PET-OMAD-S+D3(BJ) (machine-learned potential) gives TlSiS3 (P-31m) (+1% biaxial strain in the (0001) plane) a lowest optical phonon at the zone centre (negative if imaginary) of 26.00 cm⁻¹. optPBE-vdW predicts that RhPtAl₂ (Cmmm, No. 65) (on the lattice of RhNiAl2) has a lowest optical phonon at the zone centre (negative if imaginary) of 105.8 cm⁻¹.